DFT results

With DFT (PBEsol), we obtain for ZrIr2 in Cmmm (remark: without LO-TO splitting) a maximum zone-center phonon frequency (no LO-TO splitting) of 250 1/cm.